Q: What does BEEF-vdW give for D022 TiAl3 (I4/mmm)?
A: The calculated bandgap is 0.00 eV.
Experimentally, TiAl3 (phase not stated) has a band gap of 0 eV (metallic, no gap).

Q: What does DD-RSH-CAM give for Cu2ZnCdV2O8 (C2/m) ((001) in-plane biaxial strain of +1.5%)?
A: The calculated bandgap is 3.66 eV.

Q: What does hybrid DFT (HSE06) give for NiAs-type TiSe (P63/mmc) (-1% biaxial strain in the (11-20) plane)?
A: The calculated bandgap is 0.00 eV.

Q: What does PBE0 give for NaLiAu2F8 (C2/m) (+2.4% biaxial strain in the (001) plane)?
A: The calculated bandgap is 5.35 eV.

Q: What does DFT (r2SCAN) give for Ga2S2Te (I41md) (-1.5% uniaxial strain along [100])?
A: The calculated bandgap is 2.46 eV.

Task: estimate the B3PW91 result for Ra2AuInO4 (P4/mmm) ((110) in-plane biaxial strain of +1.5%).
Answer: calculated bandgap 2.84 eV

Task: estimate the vdW-DF3-opt2 result for wurtzite BP (-1.6% uniaxial deformation along [0001]).
Answer: calculated bandgap 1.01 eV
As measured, unstrained BP (F-43m) has a band gap of 2.1 eV (indirect).

Task: estimate the GW (G₀W₀@PBE) result for 1T-HfS2 (P-3m1) (at 2 GPa).
Answer: calculated bandgap 1.80 eV
In experiments on HfS2 (P-3m1) at ambient pressure, the band gap is 1.9 eV.